DFT results

Q: What does r2SCAN give for BaTaO2N in P4/mmm?
A: The first-neighbor distance r(Ta–N) is 2.05 Å, the first-neighbor distance r(Ta–O) is 2.05 Å and the first-neighbor distance r(Ba–N) is 2.90 Å.

Task: estimate the r2SCAN result for Ba3Sn2O7 in I4/mmm.
Answer: first-neighbor distance r(Sn–O) 2.06 Å and first-neighbor distance r(Ba–O) 2.65 Å

Task: estimate the r2SCAN+rVV10 result for InSe3 in P1, No. 1.
Answer: distance between nearest selenium atoms 2.39 Å and first-neighbor distance r(In–Se) 2.57 Å

Task: estimate the r2SCAN+rVV10 result for BaMgSbF in P4/nmm, No. 129.
Answer: first-neighbor distance r(Ba–F) 2.66 Å and first-neighbor distance r(Mg–Sb) 2.87 Å

Q: What does r2SCAN+U give for AlMoO4 in Cmmm, No. 65?
A: The first-neighbor distance r(Al–O) is 1.88 Å and the first-neighbor distance r(Mo–O) is 1.90 Å.

Task: estimate the r2SCAN result for Sc3RhO6 in R-3, No. 148.
Answer: first-neighbor distance r(Rh–O) 2.03 Å and first-neighbor distance r(Sc–O) 2.06 Å

Task: estimate the r2SCAN+rVV10 result for AgCuIn2Te4 in I-4, No. 82.
Answer: first-neighbor distance r(Cu–Te) 2.57 Å, first-neighbor distance r(Ag–Te) 2.76 Å and first-neighbor distance r(In–Te) 2.81 Å

Q: What does r2SCAN give for Ag2SO3 in P21/c, No. 14?
A: The first-neighbor distance r(S–O) is 1.51 Å and the first-neighbor distance r(Ag–O) is 2.28 Å.

Q: What does r2SCAN give for PoO2 in Fm-3m, No. 225?
A: The first-neighbor distance r(Po–O) is 2.36 Å.

Task: estimate the r2SCAN result for Li4Ca3Si2N6 in C2/m.
Answer: first-neighbor distance r(Si–N) 1.71 Å, first-neighbor distance r(Li–N) 1.96 Å and first-neighbor distance r(Ca–N) 2.40 Å

Task: estimate the r2SCAN result for MgBeS2 in I-42d, No. 122.
Answer: first-neighbor distance r(Be–S) 2.13 Å and first-neighbor distance r(Mg–S) 2.44 Å

Q: What does r2SCAN give for CsSb(PO4)2 in P-3, No. 147?
A: The first-neighbor distance r(P–O) is 1.48 Å, the first-neighbor distance r(Sb–O) is 1.96 Å and the first-neighbor distance r(Cs–O) is 3.14 Å.